Computed values

At the optB88-vdW level, Pb substituting for Sn (site 1 of 4) in Ba2Ga3Sn5 [C222] (1 in 15) shows a density of electronic states g(E) within roughly 0.4 eV on either side of the Fermi level of 0.429 states/eV per atom.